Simulation summary

## bare (100) face of TiN, surface Ti atom (bonded to 5 N, and to N of the adsorbate; 0.1 Å below the adsorbate-free surface's top heavy atom; one of 2 alike) beside the adsorbed product of the step Hf(NMe2)4 → Hf(NMe2)3* + NMe2*, areal coverage of 0.86 per square nanometer
r2SCAN+rVV10 results
remark: the program warned about the relaxation's electronic state; the product may have lower forms
minimum Ti–N bond length: 2.03 Å
longest Ti-N bond distance: 2.22 Å
Ti–N(ads) bond length: 2.36 Å